With HSE06 on r2SCAN geometries, we obtain for MgZnO2 (Pmc21) with Zr on 6.25% of the Mg sites (1.3×10²¹ cm⁻³) (ordered alloy, periodic array of neutral dopants, at the undoped r2SCAN lattice, no spin-orbit coupling) (remark: not checked against measurements) a shift of the valence band edge on doping (aligned at the host's cores) of -0.089 eV, a spectral weight kept by the valence band edge of 90 %, a share of the valence band edge on Zr of 0.2 %, a shift of the conduction band edge on doping (aligned at the host's cores) of -0.368 eV, a spectral weight kept by the conduction band edge of 98 % and a share of the conduction band edge on Zr of 1.7 %.
With CCSD(T)//ωB97X-D3(BJ), we obtain for the bimolecular oxidative-addition reaction between MoI4(g) and H2O(g) producing MoH(OH)I4(g) (remark: the same calculation in ωB97M-V missed its lab check on transition metals' reaction enthalpies) a reaction enthalpy at 298 K of 91.6 kJ/mol.
Calculations on interstitial carbon close to the interface of Al2O3 with the (0001) face of 4H-SiC (d = 3.1 Å into a-Al2O3, interface 1 (4H-SiC Si face, (0001)), 1Al+2O bonded at charge +2, 4Al bonded at charge -4) with DFT-HSE06 (remark: one site in one model; a metastable level; includes a wider rearrangement of the stack; its depth differs with its charge; this method missed its lab check) yield a transition level above valence band of 4H-SiC (-1/-2) of 2.02 eV, a transition level below conduction band of 4H-SiC (-1/-2) of 1.12 eV, a transition level above valence band of amorphous Al2O3 (-1/-2) of 3.92 eV and a transition level below conduction band of amorphous Al2O3 (-1/-2) of 1.52 eV.
With PBEsol on r2SCAN geometries, we obtain for cadmium diffusing by the vacancy mechanism in OsAl in Pm-3m, No. 221 (on the Os sublattice, in a pair with one Os vacancy) (remark: not checked against measurements; an upper bound; activation energies built on it missed their lab check) a migration barrier (in all three dimensions) of 3.14 eV and a top of the highest hop in which the guest moves (above the lowest guest-vacancy pair) of 1.87 eV.
Calculations on the O atom (of those within 4 Å) whose 1s level changes most at an O vacancy (charge 0) in amorphous In-Ga-Zn-O (In:Ga:Zn = 2:1:2) with LAK with a full core hole on r2SCAN geometries (remark: such values missed their lab check; a learned potential made the glass; some sites may ionize in a larger cell; some sites include a lasting rearrangement of the glass) yield a shift of the onset of the O K-edge absorption (relative to the same atom without the defect, highest of 27 sites) of 0.36 eV, a scatter (1σ) of the shift of the onset of the O K-edge absorption (over 27 sites) of 0.36 eV, a shift of the onset of the O K-edge absorption (relative to the same atom without the defect, mean over the 5 sites where it's bonded to 2 In, 1 Ga and 1 Zn) of -0.32 eV and a shift of the onset of the O K-edge absorption (relative to the same atom without the defect, mean over the 3 sites where it's bonded to 1 In and 2 Ga) of -0.23 eV.
With r2SCAN+rVV10 on r2SCAN geometries, we obtain for the recoil ejection of HfF from the surface of fluorinated monoclinic HfO2(001), with 7.6 bridging F per nm², then modified (added HF: 0.9 per nm²) (outward-normal kick to the whole HfF group, 4 Hf-O and 2 Hf-F bonds to the surface, Hf 1.74 Å below the highest atom, 1.06 nm² cell, 0 K) (remark: not checked against measurements) a frozen-atom removal energy (to take neutral HfF far away with every atom frozen) of 21.14 eV.
Calculations on the etch step H2O2(g) → H2O (near the surface, with no covalent bond to it) + O (on a further Si), with the surface's Si-Si parted, and Si-H formed (the first reaction of H2O2 near the Si-Si back bond of (*Si)3Si(OH)) on H-covered Si(111) with one adatom bound to each topmost Si (cell area 1.15 nm²) with RPBE//r2SCAN+rVV10 (remark: r2SCAN+rVV10 missed its lab check on barriers; another bond may react more easily) yield an activation barrier (from the adsorbed state) of 0.76 eV, a transition-state energy (relative to the separated reactants) of 0.71 eV and a reverse barrier of 3.37 eV.
With PBE0-D3(BJ)//ωB97X-D3(BJ), we obtain for the gas-phase dissociative electron attachment e⁻ + HfCl3(hmds) → HfCl2(hmds) + Cl⁻ (hmds: bis(trimethylsilyl)amido) (remark: not checked against measurements) a thermochemical threshold energy at 0 K of 1.67 eV.